Task: estimate the MACE-MPA-0 (machine-learned potential) result for SrIrRhO6 (P-31c).
Answer: transverse wave speed c_T in a polycrystalline solid 2.230 km s⁻¹ and elastic-constant Debye temperature T_D 305.2 K

Q: What does PBEsol+DMFT give for Fe₄Ir (I4/m) (+1.2% (100) biaxial strain)?
A: The maximum long-time d-shell magnetic moment in the paramagnetic phase is 2.039 μ_B and the max. instantaneous d moment is 2.480 μ_B.

Q: What does DFT (r2SCAN) give for BaCuSi₂ (Cmcm)?
A: The V/N is 21.4 Å³/atom.

Task: estimate the DFT-PBEsol result for AlInZnZr (Pmmm).
Answer: bulk modulus 105 GPa

Q: What does hybrid DFT (HSE06) give for ordered SnS₀.₂Se₀.₆Te₀.₂ (I4mm) (-1% axial strain in the [001] direction)?
A: The lattice parameter a is 4.279 Å, the cell parameter along the c axis is 30.38 Å, the mass per unit volume is 5.911 g/cm3, the mean NN distance is 2.825 Å, the shortest Te nearest-neighbour distance is 3.032 Å and the largest Te–ligand distance in the first coordination shell is 3.277 Å.

Task: estimate the DFT-PBEsol result for AuNi₂Zn (P4/mmm).
Answer: wavenumber of the lowest-lying optical phonon at the Brillouin zone centre (negative if imaginary) 120.3 cm⁻¹

Task: estimate the DFT-PBEsol result for CrRh2Ni9 (P4/mmm).
Answer: Voigt–Reuss–Hill shear modulus 106.5 GPa, isotropic Young's modulus in the Voigt–Reuss–Hill (VRH) scheme 277.9 GPa, c11 324.2 GPa, c12 197.1 GPa, c13 192.0 GPa and c33 320.3 GPa

Q: What does hybrid DFT (HSE06) give for Ge₅Nb₂SiV (C2)?
A: The E_f is -0.35 eV per atom.